Simulation summary

formula	space group	theory	V/N [Å³ per atom]
Al₂SSe₂	Imm2	r2SCAN+D3(BJ)	23.7
TaRu2Ge	Fm-3m	MACE-MPA-0 (machine-learned potential)	14.6